{"formula": "Pb4MgS2Se3", "sg": "R-3m", "xc": "HSE06", "theoretical electronic band gap [eV]": 0.81}
{"formula": "monoclinic Sc4SnSbTe2", "sg": "P2/m", "xc": "MACE-MPA-0 (machine-learned potential)", "cell volume per atom [Å3/atom]": 25.8}
{"formula": "Co8Mn3FeGa4", "sg": "Pm-3m", "xc": "r2SCAN", "cell volume per atom [Å3/atom]": 11.6}
{"formula": "Ca4MgTe4S", "sg": "Immm", "xc": "GW (G₀W₀@r2SCAN)", "theoretical electronic band gap [eV]": 3.11}
{"formula": "tetragonal Cu2ZnSnSe4", "sg": "I-42m", "case": "sheared by +4.5% between the [110] and [001] axes", "xc": "PBEsol+D3(BJ)", "theoretical electronic band gap [eV]": 0.00, "experiment": "unstrained Cu2ZnSnSe4 (I-4): band gap = 1.05 eV (single crystal, electrolyte electroreflectance)"}
{"formula": "hexagonal Gd3Pt2AuIn3", "sg": "P-62m", "case": "at the lattice parameters of La3Pt2AuIn3", "xc": "PBEsol+SOC", "total magnetic moment per atom [μB per atom]": 2.36}
{"formula": "Rb2Au2SeS5", "sg": "C2", "xc": "HSE06", "crystallographic density Dx [g/cm³]": 4.259, "mean nearest-neighbour distance [Å]": 2.416, "a [Å]": 6.464, "lattice constant b [Å]": 13.10, "c lattice constant [Å]": 7.598, "conventional-cell β [degrees]": 103.0}
{"formula": "tetragonal In2O2Te", "sg": "I4/mmm", "case": "at the lattice parameters of Bi2O2Te", "xc": "SevenNet-0 (machine-learned potential)", "elastic stiffness coefficient c11 [GPa]": 65.90, "elastic stiffness coefficient c12 [GPa]": 51.52, "elastic stiffness coefficient c13 [GPa]": -6.58, "elastic stiffness coefficient c33 [GPa]": 17.47, "elastic stiffness coefficient c44 [GPa]": -33.50}